{"formula": "4H-SiC", "case": "Alᵢ, in the lowest form on its migration path", "xc": "HSE", "remark": "a rival form or path lies close; not checked against measurements", "lowest principal value of the elastic dipole tensor for q = +1, EF = E_VBM (positive = expansive) [eV]": 17.2, "middle principal elastic dipole moment at charge +1, Fermi level at VBM (sign convention: positive expands the crystal) [eV]": 18.8, "maximum eigenvalue of the elastic dipole tensor Pij for q = +1 and EF = E_VBM (positive = expansive) [eV]": 24.9}